DFT results

Crystal; Symmetry; Theory; Remark; Electron effective mass m* [mₑ]
GaKC₂O₆; R-3; r2SCAN meta-GGA; -; 1.01
ZnPdLu₂O₆; R-3; BEEF-vdW; -; 2.36
HgPb₄SSe₄; R3m; r2SCAN meta-GGA; -; 0.15
SrPbTeO6; P312; rev-vdW-DF2; -; 0.41
TaRbOBr₄; C2; rVV10; -; 1.16
AuRb₃CsI₂Cl; Pm; r2SCAN meta-GGA; doubtful; 0.79
Nb₂YK₂CsO₈; P-3m1; r²SCAN+D3(BJ); -; 1.02
Sb₂S₂Se; R-3m; r²SCAN+D3(BJ); -; 0.20